tantalum substituted for aluminum at the (112)[1-10] symmetrical tilt grain boundary in theta-CuAl$_2$, segregation site: most open Al, boundary area per solute atom = 0.83 nm² by r²SCAN (remark: not checked against measurements) => segregation energy from a substitutional site in bulk CuAl2 (negative if bound) -0.02 eV